Calculated properties

## BaCa3S4 (space group Cmmm)
TM results
remark: doubtful: it includes the strain energy of another functional's geometry
formation energy: -2.2 eV atom⁻¹

## monoclinic CsNaCdO$_2$ (space group C2/m, No. 12)
PBEsol results
formation energy: -1.2 eV atom⁻¹

## monoclinic Ba$_4$As$_2$ClBr (space group P2/m, No. 10)
HSE06 results
formation energy: -1.9 eV atom⁻¹

## Mg3NSb (space group Pm-3m)
r2SCAN results
formation energy: -0.8 eV atom⁻¹

## monoclinic ScNbS$_4$ (space group P2/c, No. 13)
optB88-vdW results
remark: doubtful: it includes the strain energy of another functional's geometry
formation energy: -1.4 eV atom⁻¹

## tetragonal AgAl$_4$Si (space group P4/mmm, No. 123)
HSE06 results
formation energy: 0.1 eV atom⁻¹

## Sr2MnZnO2Se2 (space group Cm)
r²SCAN+rVV10 results
formation energy: -2.1 eV atom⁻¹

## Sc2RuIr (space group P4/mmm)
HSE06 results
formation energy: -1.0 eV atom⁻¹

## La2Zn2AsP (space group C2/m)
vdW-DF3-opt2 results
remark: doubtful: it includes the strain energy of another functional's geometry
formation energy: -0.9 eV atom⁻¹

## rhombohedral RhNiSi$_4$ (space group R-3m, No. 166)
r2SCAN results
formation energy: -0.4 eV atom⁻¹

## Al2CTe (space group P-4m2)
MACE-MPA-0 (machine-learned potential) results
remark: doubtful: it relaxed to a cell whose proportions differ from the given one's by over 8%
formation energy: -0.1 eV atom⁻¹

## hexagonal HfCuAl (space group P-6m2, No. 187)
r2SCAN results
formation energy: -0.4 eV atom⁻¹

## trigonal Ba$_3$Sc$_2$ZrS$_9$ (space group P-3m1, No. 164)
HSE06 results
formation energy: -1.9 eV atom⁻¹

## orthorhombic MoS$_3$ (space group Imma, No. 74)
revTPSS results
remark: doubtful: it includes the strain energy of another functional's geometry
formation energy: -0.2 eV atom⁻¹
measured: MoS3 (phase not stated): formation enthalpy = -61.2 kcal/mol (298 K)

## ScPt2Zn (space group I4/mmm)
SCAN+rVV10 results
formation energy: -1.1 eV atom⁻¹

## tetragonal TiW$_4$ (space group I4/m, No. 87)
RPA@r²SCAN results
formation energy: 0.0 eV atom⁻¹

## hexagonal CaAuP (space group P6$_3$/mmc, No. 194)
MACE-MPA-0 (machine-learned potential) results
formation energy: -0.9 eV atom⁻¹

## trigonal ZrHfNb$_2$N$_4$ (space group P3m1, No. 156)
MACE-MPA-0 (machine-learned potential) results
formation energy: -1.4 eV atom⁻¹

## tetragonal BaNi2As2 (space group I4/mmm)
rSCAN results
formation energy: -0.7 eV atom⁻¹

## antiperovskite Mn$_3$PtN (space group Pm-3m, No. 221)
PBEsol results
remark: not the ground state
formation energy: -0.3 eV atom⁻¹

## FeCo3Sn8 (space group P422)
BEEF-vdW results
formation energy: 0.0 eV atom⁻¹

## monoclinic BaFeSO (space group P2$_1$/m, No. 11)
HSE06 results
formation energy: -1.9 eV atom⁻¹

## tetragonal WRu$_2$Ni (space group I4/mmm, No. 139)
r2SCAN results
formation energy: 0.0 eV atom⁻¹

## tetragonal Cd$_5$S$_2$SeTe$_2$ (space group I-4m2, No. 119)
PBEsol results
formation energy: -0.5 eV atom⁻¹